Calculated properties

crystal, space group, functional, theoretical energy band gap [eV]
Tl4Nb2S11, "P-1, #2", optB88-vdW, 1.16